We ran r2SCAN on Ca3Au5 (P-62m) and found that its optical reflectivity R at 450 nm is 55 %, its optical reflectivity R at 550 nm is 55 %, its optical reflectivity R at 633 nm is 57 % and its optical reflectivity R at 650 nm is 58 %.